DFT results

Within harmonic transition-state theory on optB88-vdW//rev-vdW-DF2, the surface reaction ZnI(ads) → Zn(ads) + I(ads) on Cu(111) (remark: the same calculation in rev-vdW-DF2 missed its lab check on barriers; no saddle was found on the path) is found to have a log10 of the reverse rate constant in s⁻¹ at 300 °C, per site at unit coverages of 12.6.
the dissociation of SiH2Cl2* into SiHCl2* and H* on the Si-terminated C54 TiSi2(111) surface precovered with 5.9 I atoms/nm² (simulation cell of 1.36 nm² in the surface plane) was studied in harmonic transition-state theory on rev-vdW-DF2 (remark: this method missed its lab check on clean surfaces' barriers; the surface itself rearranges; an adsorbed state may be short-lived; the layer has a lower arrangement that the search missed; counts from the reactant's rearranged layer; the top may be too high, as its layer is in a higher form than the reactant's), where its log10 of the reverse rate constant in s⁻¹ at 300 °C, per site at unit coverages equals 3.9.
Within harmonic transition-state theory on r2SCAN+rVV10//rev-vdW-DF2, the reaction Al(C2H5)2(EtCp)* → Al(C2H5)2* + (EtCp)* on Al/Ru-terminated RuAl(110) (remark: the same calculation in rev-vdW-DF2 missed its lab check on barriers; the slab's lower magnetic state isn't used) is found to have a log10 of the reverse rate constant in s⁻¹ at 300 °C, per site at unit coverages of 7.4 and a log10 of the reactive uptake coefficient per gas-surface collision at T = 300 °C of 0.0.
Within harmonic transition-state theory on r2SCAN+rVV10//rev-vdW-DF2, the reaction NiCl2* → NiCl* + Cl* on Ni-terminated δ-Ni2Si(100) (axes b < a < c) precovered with 13.4 Si per nm² (1.05 nm² cell) (remark: the same calculation in rev-vdW-DF2 missed its lab check on clean surfaces' barriers; the surface itself rearranges; the saddle is mainly another motion than the bond's breaking) is found to have a log10 of the reverse rate constant in s⁻¹ at 300 °C, per site at unit coverages of 3.9.
the reaction CuI* + H* → Cu* + HI* on Al-terminated θ-CuAl2(001) precovered with 19.2 H per nm² (simulation cell of 1.46 nm² in the surface plane) was studied in harmonic transition-state theory on RPBE//rev-vdW-DF2 (remark: the surface itself rearranges; the layer rearranges into a higher form than its reference, and a lower one may exist; the path's real top is probably higher; only an estimate, as no saddle converged), where its log10 of the reverse rate constant in s⁻¹ at 300 °C, per site at unit coverages equals 4.9.
the dissociation of adsorbed SiH4 into adsorbed SiH3 and H on F-precovered Ru(0001) (11.8 F atoms per nm²) (simulation cell of 1.02 nm² in the surface plane) was studied in harmonic transition-state theory on RPBE//rev-vdW-DF2 (remark: an adsorbed state may be short-lived; the barrier may be too high, as the path starts above the reactants' lowest state; the layer rearranges into a higher form than its reference, and a lower one may exist; a lower path, on which other bonds change too, may exist; the barrier may be too low, as DFT didn't follow the whole path), where its log10 of the reverse rate constant in s⁻¹ at 300 °C, per site at unit coverages equals 1.5.
the reaction Si3H8* → SiH3SiH2* + SiH3* on Si-terminated tetragonal MoSi2(112) precovered with 3.6 (Cp) per nm² (simulation cell of 1.65 nm² in the surface plane) was studied in harmonic transition-state theory on RPBE//rev-vdW-DF2 (remark: the layer rearranges into a higher form than its reference, and a lower one may exist; the barrier may be too high, as the path starts above the reactants' lowest state; the search may have missed a lower arrangement of the layer), where its log10 of the reverse rate constant in s⁻¹ at 300 °C, per site at unit coverages equals 1.8.
Within harmonic transition-state theory on rev-vdW-DF2, the Co(PF3)4* fragmentation step giving Co(PF3)3* + PF3* on an Co(0001) slab (remark: this method missed its lab check on barriers; a bond is so stretched that an adsorbate may be little more than its pieces; a ligand is bound by another atom than usual) is found to have a log10 of the reverse rate constant in s⁻¹ at 300 °C, per site at unit coverages of -8.7.
the Pt(CH2)(CH3)(CO)2* fragmentation step giving Pt(CH3)(CO)2* + CH2* on an Pt(111) slab was studied in harmonic transition-state theory on r2SCAN+rVV10//rev-vdW-DF2 (remark: the same calculation in rev-vdW-DF2 missed its lab check on barriers; a ligand is bound by another atom than usual; the barrier may be far too high, as the path may not begin at the reactant's lowest pose), where its log10 of the reverse rate constant in s⁻¹ at 300 °C, per site at unit coverages equals 7.4.
H2* → 2 H* on aluminum-terminated Al3Ti(110) precovered with 8.6 iodine atoms per square nanometre (simulation cell of 1.4 nm² in the surface plane) was studied in harmonic transition-state theory on RPBE//rev-vdW-DF2 (remark: the surface itself rearranges; the layer rearranges into a lower form than its reference; an adsorbed state may be short-lived; the layer has a lower arrangement that the search missed; counts from the reactant's rearranged layer; the top may be too high, as its layer is in a higher form than the reactant's; the search may have missed a lower arrangement of the layer; may include a further rebuilding of the surface; a lower path may have been missed; DFT didn't follow the whole path), where its log10 of the reverse rate constant in s⁻¹ at 300 °C, per site at unit coverages equals -2.6.
Within harmonic transition-state theory on rev-vdW-DF2, the reaction acac* + HCOOH* → Hacac* + HCOO* on Rh(100) (Hacac: acetylacetone (enol), acac: acetylacetonate) (remark: this method missed its lab check on barriers) is found to have a log10 of the reverse rate constant in s⁻¹ at 300 °C, per site at unit coverages of 8.3.
Within harmonic transition-state theory on rev-vdW-DF2, HI(ads) → H(ads) + I(ads) on Al/Rh-terminated RhAl(110) with a preadsorbed P coverage of 7.9 nm⁻² (simulation cell of 1.01 nm² in the surface plane) (remark: this method missed its lab check on clean surfaces' barriers; the surface itself rearranges; the layer rearranges into a lower form than its reference; the layer has a lower arrangement that the search missed; the search may have missed a lower arrangement of the layer; the products may have a lower form, or attract; no saddle, as the path falls straight to the products; may be too fast, as any rise to the separated fragments isn't counted; a reactant or product has no intact minimum) is found to have a log10 of the reverse rate constant in s⁻¹ at 300 °C, per site at unit coverages of 9.4.
the reaction ScCl3* + Si* → ScCl2* + SiCl* on Sc/Si-terminated ScSi(010) (axes c < a < b) was studied in harmonic transition-state theory on rev-vdW-DF2 (remark: this method missed its lab check on barriers; a bond is so stretched that an adsorbate may be little more than its pieces; close to its periodic image, so may depend on the cell's size), where its log10 of the reverse rate constant in s⁻¹ at 300 °C, per site at unit coverages equals 5.7.
Within harmonic transition-state theory on optB88-vdW//rev-vdW-DF2, the decomposition of chemisorbed or physisorbed SiCl3CH3 to surface-bound SiCl2CH3 and Cl on Si/Ti-terminated Ti5Si3(0001) (remark: the same calculation in rev-vdW-DF2 missed its lab check on barriers; the program warned about an electronic state; no saddle was found on the path) is found to have a log10 of the reverse rate constant in s⁻¹ at 300 °C, per site at unit coverages of -15.2 and a log10 of the reactive uptake coefficient per gas-surface collision at T = 300 °C of 0.0.
the reaction ZrCp2* → Zr(cyclo[CCHCHCHCH])(Cp)* + H* on Al-terminated D023-ZrAl3(110) was studied in harmonic transition-state theory on rev-vdW-DF2 (remark: this method missed its lab check on barriers; an adsorbate's ring lies on the surface, and has nearly left its metal), where its log10 of the reverse rate constant in s⁻¹ at 300 °C, per site at unit coverages equals 1.7.
the reaction Si3H8* → SiH3SiH2* + SiH3* on Ni/Si-terminated NiSi(111) precovered with 1.9 dmap per nm² (1.54 nm² cell, dmap: 1-dimethylamino-2-propoxide) was studied in harmonic transition-state theory on RPBE//rev-vdW-DF2 (remark: the layer has a lower arrangement that the search missed; getting through the layer probably has a higher barrier; only an estimate, as no saddle converged), where its log10 of the reverse rate constant in s⁻¹ at 300 °C, per site at unit coverages equals -7.2 and its log10 of the reactive sticking coefficient at 300 °C, neglecting site blocking by the layer equals -20.8.
the reaction H2O* → OH* + H* on Si-terminated IrSi(011) (axes b < a < c) precovered with 5.1 OH per nm² (simulation cell of 1.57 nm² in the surface plane) was studied in harmonic transition-state theory on rev-vdW-DF2 (remark: this method missed its lab check on clean surfaces' barriers; the layer rearranges into a higher form than its reference, and a lower one may exist), where its log10 of the reverse rate constant in s⁻¹ at 300 °C, per site at unit coverages equals 5.1.
dissociation of adsorbed Al(CH3CH(CH2)CH3)2(Cp) into Al(CH3CH(CH2)CH3)(Cp) and CH3CH(CH2)CH3, both adsorbed, on Al-terminated NiAl(100) was studied in harmonic transition-state theory on optB88-vdW//rev-vdW-DF2 (remark: the same calculation in rev-vdW-DF2 missed its lab check on barriers; an adsorbate's ring lies on the surface, and has nearly left its metal), where its log10 of the reverse rate constant in s⁻¹ at 300 °C, per site at unit coverages equals 0.4.
Within harmonic transition-state theory on optB88-vdW//rev-vdW-DF2, the reaction Cu(C2H5)* + H* → Cu* + C2H6* on Al/Cu-terminated η2-CuAl(001) (axes b < c < a) (remark: the same calculation in rev-vdW-DF2 missed its lab check on barriers) is found to have a log10 of the reverse rate constant in s⁻¹ at 300 °C, per site at unit coverages of 3.4.
Within harmonic transition-state theory on rev-vdW-DF2, the elementary step SiH3CH3* → SiH2CH3* + H* on the Co/Si-terminated CoSi(100) surface precovered by 1.3 iPr-amd nm⁻² (1.56 nm² cell, iPr-amd: N,N'-diisopropylacetamidinate) (remark: this method missed its lab check on clean surfaces' barriers) is found to have a log10 of the reverse rate constant in s⁻¹ at 300 °C, per site at unit coverages of 7.7 and a log10 of the reactive sticking coefficient at 300 °C, neglecting site blocking by the layer of 0.0.
Within harmonic transition-state theory on r2SCAN+rVV10//rev-vdW-DF2, the reaction H2* + O* → OH* + H* on Si-terminated Mo3Si(110) precovered with 14.8 O per nm² (simulation cell of 1.35 nm² in the surface plane) (remark: the same calculation in rev-vdW-DF2 missed its lab check on clean surfaces' barriers; the surface itself rearranges; the layer rearranges into a higher form than its reference, and a lower one may exist; the layer has a lower arrangement that the search missed; may be too fast, as any rise to the separated fragments isn't counted) is found to have a log10 of the reverse rate constant in s⁻¹ at 300 °C, per site at unit coverages of -10.9.
the reaction Ta((CH3)3CN)(N(CH3)2)3(NH2)* → Ta((CH3)3CN)(N(CH3)2)2(NH2)* + N(CH3)2* on N-terminated ε-TaN(10-11) was studied in harmonic transition-state theory on RPBE//rev-vdW-DF2, where its log10 of the reverse rate constant in s⁻¹ at 300 °C, per site at unit coverages equals -11.9.
Within harmonic transition-state theory on optB88-vdW//rev-vdW-DF2, Zn(C2H5)2F(ads) → Zn(C2H5)2(ads) + F(ads) on the W(110) surface (remark: the same calculation in rev-vdW-DF2 missed its lab check on barriers; further bonds break past the saddle) is found to have a log10 of the reverse rate constant in s⁻¹ at 300 °C, per site at unit coverages of 11.4.
the surface reaction SiH2Cl2* → SiHCl2* + H* on silicon-terminated TaSi2(10-12) precovered with 3.9 N(CH3)2/nm² (simulation cell of 1.53 nm² in the surface plane) was studied in harmonic transition-state theory on optB88-vdW//rev-vdW-DF2 (remark: the same calculation in rev-vdW-DF2 missed its lab check on clean surfaces' barriers; the layer rearranges into a higher form than its reference, and a lower one may exist; the surface itself rearranges; getting through the layer probably has a higher barrier), where its log10 of the reverse rate constant in s⁻¹ at 300 °C, per site at unit coverages equals 8.6.